interstitial H in amorphous SnO2, 156-atom sample no. 5 by DD-PBE0 (remark: a learned potential made the glass; the activation energy is too high, to judge by measurements on In-Ga-Zn oxides) => minimax barrier for long-range diffusion starting at the lowest-energy site, charge state +1 1.13 eV
interstitial H in amorphous In-Ga-Zn oxide (In:Ga:Zn = 3:1:2), 168-atom sample no. 3 by DD-PBE0 (remark: a learned potential made the glass; the activation energy is too high, to judge by measurements; corrected for the glass's own relaxation) => minimax barrier for long-range diffusion starting at the lowest-energy site, charge state +1 1.36 eV
interstitial H in amorphous In-Sn oxide (In:Sn = 5:1), mean over samples by HSE06 (relaxed in HSE06) (remark: a learned potential made the glass; the activation energy is too high, to judge by measurements on In-Ga-Zn oxides) => minimax barrier for long-range diffusion starting at the lowest-energy site, charge state +1 1.40 eV
interstitial H in amorphous In-Si-O with an In/Si atomic ratio of 5/1, 155-atom cell, configuration 3 by HSE06 (relaxed in HSE06) (remark: a learned potential made the glass; the activation energy is too high, to judge by measurements on In-Ga-Zn oxides) => minimax barrier for long-range diffusion starting at the lowest-energy site, charge state +1 1.48 eV
interstitial H in amorphous In-Ti-O with an In/Ti atomic ratio of 5/1, 155-atom cell, configuration 6 by HSE06 (relaxed in HSE06) (remark: a learned potential made the glass; the activation energy is too high, to judge by measurements on In-Ga-Zn oxides) => minimax barrier for long-range diffusion starting at the lowest-energy site, charge state +1 1.42 eV
interstitial hydrogen in amorphous indium–gallium–tin–zinc oxide, In:Ga:Sn:Zn = 2:1:1:2, 145-atom cell, configuration 3 by DD-PBE0 (remark: a learned potential made the glass; the activation energy is too high, to judge by measurements on In-Ga-Zn oxides) => minimax barrier for long-range diffusion starting at the lowest-energy site, charge state +1 1.08 eV
interstitial H in amorphous In-Hf-O with an In/Hf atomic ratio of 5/1, 155-atom cell, configuration 6 by HISS (remark: a learned potential made the glass; the activation energy is too high, to judge by measurements on In-Ga-Zn oxides) => minimax barrier for long-range diffusion starting at the lowest-energy site, charge state +1 1.79 eV
interstitial H in amorphous Sn-Zn oxide (Sn:Zn = 1:2), 154-atom sample no. 4 by HSE06 (remark: a learned potential made the glass; the activation energy is too high, to judge by measurements on In-Ga-Zn oxides) => minimax barrier for long-range diffusion starting at the lowest-energy site, charge state +1 1.06 eV
O-vacancy defect in an a-Ga-Zn-O film composition of Ga:Zn = 1:5 (atomic), 150-atom cell, configuration 6 by DD-PBE0 (remark: a learned potential made the glass; not checked against measurements; corrected for the glass's own relaxation) => minimax barrier for long-range diffusion starting at the lowest-energy site, charge state +2 1.65 eV
interstitial H in amorphous Sn-Zn-O with an Sn/Zn atomic ratio of 1/1, 155-atom cell, configuration 1 by r²SCAN (remark: a learned potential made the glass; the activation energy is too high, to judge by measurements on In-Ga-Zn oxides) => minimax barrier for long-range diffusion starting at the lowest-energy site, charge state +1 1.39 eV
H at an interstitial site in amorphous In-Sn-Zn oxide (In:Sn:Zn = 3:1:2 at. ratio), 145-atom cell, configuration 5 by HISS (remark: a learned potential made the glass; the activation energy is too high, to judge by measurements on In-Ga-Zn oxides) => minimax barrier for long-range diffusion starting at the lowest-energy site, charge state +1 1.42 eV
interstitial H in amorphous In-Sn-Zn oxide (In:Sn:Zn = 1:1:1), 150-atom sample no. 3 by HSE06 (remark: a learned potential made the glass; the activation energy is too high, to judge by measurements on In-Ga-Zn oxides) => minimax barrier for long-range diffusion starting at the lowest-energy site, charge state +1 1.09 eV